Computed values

carbon interstitial (C_i) in the vicinity of the SiO2–4H-SiC(1-100) interface, 1.0 Å from interface 2 in the amorphous SiO2 layer, with 1 C and 3 Si nearest neighbors at charge +2 versus 1 C and 2 Si at charge -2 by HISS (remark: one site in one model; includes a wider rearrangement of the stack; the defect moves or rebonds away from this site; not converged with the cell's size; its depth differs with its charge; the same calculation in HSE06 missed its lab check) → transition level above valence band of 4H-SiC (+2/0) 0.49 eV